| compound | symmetry | functional | density of electronic states at ε$_F$ [per eV per atom] |
|---|---|---|---|
| RhFeScSi2 | I-4m2 | r2SCAN | 0.43 |
| Na5Ce3Te8 | R-3m | r2SCAN+rVV10 | 0.70 |
| Ir$_2$Y$_5$ | C2/c | r2SCAN | 0.92 |
| SrCa2 | P4/nmm | r2SCAN | 1.13 |
| AgNbPd$_2$ | P4/mmm | r2SCAN | 0.56 |
| RuSc$_4$Te | P2$_1$/m | r2SCAN | 0.75 |
| Au$_8$In$_2$Y | C2/m | r2SCAN | 0.29 |
| BaMg2RuGa | P4/mmm | r2SCAN | 0.42 |
| MnNdSi$_2$ | Cmcm | r2SCAN | 0.31 |
| Ni3AgO | Pm-3m | r2SCAN | 0.50 |
| CaGa$_2$IrRh | P4/nmm | r2SCAN | 0.35 |
| PdSbAs | P213 | r2SCAN | 0.25 |
| Rh$_2$SrZn | R$\bar{3}$m | r2SCAN | 0.64 |
| CuSc$_3$Si$_2$ | Pnma | r2SCAN | 0.58 |
| CsPdTe | C2/m | r2SCAN+rVV10 | 0.32 |
| MnNiO$_6$Sb | P$\bar{3}$1c | r2SCAN+U | 0.41 |